Calculations on the InSn3Bi(001) surface (No. 11) (film thickness 8.7 Å) with mBEEF yield a density of states within about 0.2 eV of the Fermi level of 0.534 states/eV per atom.
With MACE-MPA-0 (machine-learned potential), we obtain for a neutral vacant Zn site (site 3 of 4) in ordered Mg0.5Zn0.5S0.875Se0.125 (No. 6) (32-atom host supercell, chemical potentials taken from the elemental phases) a formation energy of 3.77 eV.
Calculations on the Fe5Rh(100) surface (No. 12) (film thickness 17.2 Å) with DFT-PBEsol yield a work function of 4.03 eV.
Calculations on the Pb4SnS5(010) surface (No. 12) (film thickness 6.2 Å) with DFT-PBEsol yield a work function of 3.91 eV.
Calculations on the AuSbTe(110) surface (No. 15) (film thickness 4.2 Å) with DFT (r2SCAN) yield an ionization potential of 4.75 eV.
Calculations on an Ag atom occupying a Zn lattice site in ordered Mg0.25Hg0.25Zn0.5Se (No. 121) (1-in-8 replacement) with SCAN+rVV10 (remark: doubtful: it includes the strain energy of another functional's geometry) yield a substitution energy of 2.08 eV.
With DFT (r2SCAN), we obtain for a Cd atom occupying a Hf lattice site in hafnon (HfSiO4) (1-in-6 replacement) a substitution energy of 12.89 eV.
With DFT-PBEsol, we obtain for a neutral interstitial H atom in HgMnF6 (No. 148) (32-atom host supercell, chemical potentials taken from the elemental phases) a formation energy of -0.51 eV.
Calculations on LaCrF6 (No. 225) with hybrid DFT (HSE06) yield a lattice constant a of 8.469 Å, a density of 3.334 g/cm³, a mean distance to the nearest neighbour of 1.960 Å and a shortest distance between two atoms of 1.908 Å.
With hybrid DFT (HSE06), we obtain for the (010) surface of InGa3N2Sb2 (Cm) (3.8 Å film) a calculated band gap of 2.53 eV.
Calculations on a thin film exposing the (110) face of Cs2Rh2NiS4 (around 8 Å in thickness, indices relative to the ordered structure's axes, outermost S exchanged for O) with DFT-PBEsol yield a work function of 2.56 eV.
Calculations on a neutral vacant Mn site (site 1 of 4) in NbMn8Ru3 (No. 156) (supercell of 36 atoms) with SCAN+rVV10 yield a density of states within about 0.4 eV of the Fermi level of 1.072 states/eV per atom.
With hybrid DFT (HSE06), we obtain for the Ti3WCo2(101) surface (No. 123) (film thickness 11.5 Å) a density of states within about 0.2 eV of the Fermi level of 0.542 states/eV per atom.
Calculations on a neutral vacant Na site (site 3 of 3) in Na3MoO3F3 (No. 146) (30-atom host supercell, chemical potentials taken from the elemental phases) with r²SCAN+D3(BJ)-ATM yield a formation energy of 6.10 eV.
With hybrid DFT (HSE06), we obtain for K3Ta2NbO9 (No. 65) a calculated widest gap near the Fermi level of 3.255 eV and a calculated gap between filled and empty levels of 3.255 eV.
With MS-PBEl, we obtain for Pb2Sn3HgTe6 (No. 2) a density of states within about 0.4 eV of the Fermi level of 0.326 states/eV per atom.
Calculations on the SrMgAu2Ga2(10-10) surface (No. 164) (film thickness 11.6 Å) with r²SCAN+SOC (remark: doubtful: it includes the strain energy of another functional's geometry) yield a surface energy of 1.17 J/m2.
With DFT (LDA), we obtain for ordered Ta0.5Nb0.5SnS2Se2 (No. 2) a density of states within about 0.4 eV of the Fermi level of 0.363 states/eV per atom.
With hybrid DFT (HSE06), we obtain for the (100) surface of MgAg3ZnGa (P21/m) (22.2 Å film) a work function of 4.17 eV.
With r²SCAN+D3(BJ), we obtain for Bi substituting for Ru in BaSrRu2O6 (I-42m) (1 in 6) a density of states within about 0.4 eV of the Fermi level of 0.252 states/eV per atom, a spin polarisation near the Fermi level of -64.42 %, a net spin moment of the cell of 11.04 μB and a largest spin moment on one atom of 1.617 μB.
With DFT-PBEsol, we obtain for a Hf atom occupying an In lattice site in CuInTe2 (No. 122) (1-in-8 replacement) a net spin moment of the cell of 0.921 μB and a largest spin moment on one atom of 0.319 μB.
Calculations on a Li atom occupying an Ag lattice site in Ca3Ag2Zn (No. 12) (1-in-8 replacement) with DFT (r2SCAN) yield a density of states within about 0.4 eV of the Fermi level of 0.691 states/eV per atom.
With SevenNet-l3i5 (machine-learned potential), we obtain for a Sr atom occupying a Nb lattice site in β-Nb2C (1-in-18 replacement) a substitution energy of 3.43 eV.
Calculations on α-PbO2-type GeO2 with SCAN yield a hole mass (harmonic mean over directions) of 0.960 m_e.